Computed values

Si substituting for Co at the Σ3 (112)[1-10] symmetric tilt grain boundary in fluorite CoSi2 (2.89 solute atoms per nm²) was studied in r2SCAN (remark: the solute changed the boundary's structure), where its minimum Si-Co distance equals 2.27 Å, its min. Si-Si interatomic distance, d$_{min}$ equals 2.41 Å, its Q$_{Bader}$ of solute Si equals -0.22 e and its increase in normal expansion over the pure, solute-free grain boundary equals 0.12 Å.